According to r²SCAN+rVV10, C13H16I2N4O (space group P-1, #2) has a calculated least direct gap of 2.07 eV and a calculated band gap with spin-orbit coupling of 1.92 eV.
According to DFT (r2SCAN), ZrNiRhZn (space group F-43m) has a states at the Fermi level of 0.70 per eV per atom.
At the DFT (r2SCAN) level, Ac1 As2 Cs3 O6 (space group P-3m1, #164) shows a nearest neighbours (As–O) of 1.77 Å, a nearest neighbours (Ac–O) of 2.50 Å and a nearest neighbours (Cs–O) of 3.16 Å.
According to r²SCAN+rVV10, Ge1 Pd1 Sr2 (space group R3m, #160) has a mean Bader basin volume (Sr) of 36.5 Å³, a mean Bader basin volume (Pd) of 29.5 Å³ and a mean Bader basin volume (Ge) of 33.0 Å³.
At the DFT (r2SCAN) level, P1 Te1 Y1 (space group Pnma, #62) shows a mean Bader charge (Y) of 1.81 e, a mean Bader charge (P) of -0.65 e and a mean Bader charge (Te) of -1.15 e.
According to DFT (r2SCAN), Na2CuH3 (space group Cmce) has an electron mass (along c) of 0.54 m_e, an electron mass (along a) of 0.63 m_e and an electron mass (along b) of 2.2 m_e.
According to DFT (r2SCAN), Na1 Nd2 O6 Os1 (space group P21/c, #14) has an electron density of states mass of 6.9 m_e, an effective density of conduction states at 300 K of 4.6e+20 per cm³, a distance to the next conduction band of its spin of 0.08 eV, a hole mass of 5.3 m_e, a hole density of states mass of 6.5 m_e and an effective density of valence states at 300 K of 4.1e+20 per cm³.
At the r²SCAN shifted to the HSE06 gap level, copper(II) metaphosphate (space group C2/c, #15) shows an onset of direct absorption at 1 per μm of 4.06 eV, a calculated onset above band gap of 0.19 eV, an onset of direct absorption at 10 per μm of 4.14 eV, a direct absorption at 589 nm of 0.00 per μm and an efficiency of an ideal solar cell 0.5 μm thick by direct absorption of 0.0 %.
At the DFT (r2SCAN) level, Mg2Cu3In3 (space group P63/mcm) shows a reflectance (450 nm) of 81 %, a reflectance (550 nm) of 79 %, a reflectance (633 nm) of 74 % and a reflectance (650 nm) of 75 %.
According to DFT (r2SCAN), Ir3ZnGa2 (space group P4/mmm) has a mean interband ε2 from 800 to 2500 nm of 15.
At the DFT (r2SCAN) level, Cu3 O12 Rh4 Y1 (space group Im-3, #204) shows a formation energy of -1.2 eV per atom.
At the DFT (r2SCAN) level, Ni2 Pt1 Rb2 S4 (space group Fmmm, #69) shows a distance to the next valence band of 0.00 eV.